orthorhombic CdBa3 (Cmcm) was studied in r²SCAN, where its crystal density equals 4.14 g cm⁻³, its decomposition energy ΔEd (compound minus competing phases) equals 19 meV/atom, its cohesive energy (E_coh) equals 1.97 eV atom⁻¹ and its D(EF) equals 0.77 per eV per atom.
Within r²SCAN, Na2CaZrF8 (I-4) is found to have a crystal density of 3.51 g cm⁻³, a decomposition energy ΔEd (compound minus competing phases) of 21 meV/atom and a cohesive energy (E_coh) of 5.19 eV atom⁻¹.
ScZn2Ga3 (P-3m1) was studied in r²SCAN, where its crystal density equals 6.56 g cm⁻³, its decomposition energy ΔEd (compound minus competing phases) equals 48 meV/atom, its cohesive energy (E_coh) equals 2.88 eV atom⁻¹ and its D(EF) equals 0.26 per eV per atom.
monoclinic Al2Ca3P4 (C2/c) was studied in r²SCAN, where its crystal density equals 2.47 g cm⁻³, its decomposition energy ΔEd (compound minus competing phases) equals -35 meV/atom and its cohesive energy (E_coh) equals 4.19 eV atom⁻¹. In the lab, it shows a density of 2.474 g/cm³ (monoclinic, 200 K, calculated from X-ray cell).
Sr3InAs3 (Cm) was studied in r²SCAN, where its crystal density equals 4.77 g cm⁻³, its cohesive energy (E_coh) equals 3.48 eV atom⁻¹ and its D(EF) equals 0.017 per eV per atom.
Within r²SCAN, orthorhombic Zr3CON (Imm2) is found to have a crystal density of 7.03 g cm⁻³, a cohesive energy (E_coh) of 7.32 eV atom⁻¹ and a D(EF) of 0.32 per eV per atom.
rhombohedral caesium azide (R-3m) was studied in r²SCAN, where its crystal density equals 3.42 g cm⁻³ and its cohesive energy (E_coh) equals 3.93 eV atom⁻¹. When CsN3 (I4/mcm) is measured, the density is 3.5 g/cm³ (approximate).
Within r²SCAN, tetragonal PbTl2Ca (P4/mmm) is found to have a crystal density of 9.50 g cm⁻³, a decomposition energy ΔEd (compound minus competing phases) of 6 meV/atom, a cohesive energy (E_coh) of 2.59 eV atom⁻¹ and a D(EF) of 0.56 per eV per atom.
cubic InCsF3 (Fm-3m) was studied in r2SCAN+rVV10, where its crystal density equals 5.01 g cm⁻³ and its cohesive energy (E_coh) equals 3.98 eV atom⁻¹.
Within r²SCAN, triclinic CaZnS4C4N4 (P-1) is found to have a crystal density of 1.97 g cm⁻³, a decomposition energy ΔEd (compound minus competing phases) of 285 meV/atom and a cohesive energy (E_coh) of 4.85 eV atom⁻¹.
Within r2SCAN+rVV10, orthorhombic MgBaSi (Pnma) is found to have a crystal density of 3.83 g cm⁻³, a decomposition energy ΔEd (compound minus competing phases) of 49 meV/atom and a cohesive energy (E_coh) of 3.40 eV atom⁻¹. Experimentally, MgBaSi (anti-PbFCl type, P4/nmm) has a density of 3.76 g/cm³ (from cell volume, X-ray).
rhombohedral Sn2Sb3Te2 (R-3m) was studied in r²SCAN, where its crystal density equals 6.64 g cm⁻³, its decomposition energy ΔEd (compound minus competing phases) equals 151 meV/atom, its cohesive energy (E_coh) equals 2.67 eV atom⁻¹ and its D(EF) equals 0.49 per eV per atom.
monoclinic As4SeS4 (C2/c) was studied in r²SCAN, where its crystal density equals 3.39 g cm⁻³, its decomposition energy ΔEd (compound minus competing phases) equals 31 meV/atom and its cohesive energy (E_coh) equals 3.00 eV atom⁻¹.
Within PBEsol, hexagonal CuPtBa2 (P63/mmc) is found to have a crystal density of 6.35 g cm⁻³ and a D(EF) of 1.12 per eV per atom.
Within r²SCAN, rhombohedral AlZnAsTe (R3m) is found to have a crystal density of 4.80 g cm⁻³, a decomposition energy ΔEd (compound minus competing phases) of 51 meV/atom and a cohesive energy (E_coh) of 3.10 eV atom⁻¹.
Within r²SCAN, cubic PdAcH3 (Pm-3m) is found to have a crystal density of 9.09 g cm⁻³, a cohesive energy (E_coh) of 3.44 eV atom⁻¹ and a D(EF) of 0.18 per eV per atom.
orthorhombic BiSrO2Br (Cmcm) was studied in r²SCAN, where its crystal density equals 6.38 g cm⁻³, its decomposition energy ΔEd (compound minus competing phases) equals -75 meV/atom and its cohesive energy (E_coh) equals 4.36 eV atom⁻¹.
Within r²SCAN, La3Y2Si3 (P63/mcm) is found to have a crystal density of 5.06 g cm⁻³, a decomposition energy ΔEd (compound minus competing phases) of 41 meV/atom, a cohesive energy (E_coh) of 4.94 eV atom⁻¹ and a D(EF) of 0.61 per eV per atom.
tetragonal Co2RbAs2 (I4/mmm) was studied in r²SCAN, where its crystal density equals 5.81 g cm⁻³, its decomposition energy ΔEd (compound minus competing phases) equals -50 meV/atom, its cohesive energy (E_coh) equals 3.55 eV atom⁻¹ and its D(EF) equals 0.36 per eV per atom.
tetragonal NiLiGe (P4/nmm) was studied in r²SCAN, where its crystal density equals 5.06 g cm⁻³, its decomposition energy ΔEd (compound minus competing phases) equals 32 meV/atom, its cohesive energy (E_coh) equals 3.71 eV atom⁻¹ and its D(EF) equals 0.39 per eV per atom.
ThBiSb (I4/mmm) was studied in r²SCAN, where its crystal density equals 9.96 g cm⁻³, its decomposition energy ΔEd (compound minus competing phases) equals 27 meV/atom, its cohesive energy (E_coh) equals 4.39 eV atom⁻¹ and its D(EF) equals 0.29 per eV per atom.
rhombohedral ScAuTe (R-3m) was studied in r²SCAN, where its crystal density equals 7.23 g cm⁻³, its decomposition energy ΔEd (compound minus competing phases) equals 231 meV/atom, its cohesive energy (E_coh) equals 4.12 eV atom⁻¹ and its D(EF) equals 0.31 per eV per atom.
tetragonal Zn4N2Te (I-4) was studied in r²SCAN, where its crystal density equals 4.85 g cm⁻³, its decomposition energy ΔEd (compound minus competing phases) equals 59 meV/atom and its cohesive energy (E_coh) equals 2.66 eV atom⁻¹.
SeO2 (P21) was studied in r2SCAN+rVV10, where its crystal density equals 4.15 g cm⁻³ and its cohesive energy (E_coh) equals 3.50 eV atom⁻¹. Experiment gives SeO2 (downeyite, P42/mbc) a density of 4.161 g/cm³ (X-ray).